Crystal & Symmetry & Case & Functional & Result \\
\hline
Co$_{4}$Zr$_{3}$Si$_{4}$ & I4/mmm & - & r2SCAN & net magnetic moment μ 0.00 μ_B/atom \\
Fe$_{2}$ZnS$_{4}$ & I-4 & - & r2SCAN & mean atomic volume 20.6 Å^3/atom \\
TaOs$_{3}$Tl$_{4}$O$_{12}$ & C2 & - & r2SCAN+rVV10 & net moment per magnetic atom from an unconstrained noncollinear calculation 0.00 μ_B \\
AuMgCuO$_{2}$ & Amm2 & - & r2SCAN & calculated density 9.05 g/cc; formation energy ΔE$_{cp}$ relative to the most competing phases 41 meV/atom; cohesive energy 4.40 eV per atom; Fermi-level density of states 0.14 per eV per atom \\
(10-13)-oriented ScCa$_{2}$S$_{3}$ surface & P-3m1 & - & r2SCAN & γ$_{surf}$ 0.76 J/m^2 \\
NaCl-type tin monoselenide & - & - & G0W0 from HSE06 with spin-orbit coupling & E$_{inv}$ (G0W0, negative for inverted bands) -0.45 eV; G0W0 class margin 0.45 eV; persistent inversion energy in the single-shot GW approximation 0.00 eV \\
AlPt$_{4}$Sc & P4/mmm & element: Al & r2SCAN & electric field gradient V$_{zz}$ at the Al site -0.58 10²¹ V/m²; EFG asymmetry parameter η at Al 0.00; C$_{Q}$(²⁷Al) 2.06 MHz; ²⁷Al NQR frequency (±3/2 ↔ ±5/2) 0.62 MHz \\
LaHfCoSi & P21/m & - & r2SCAN & formation energy -0.57 eV per atom \\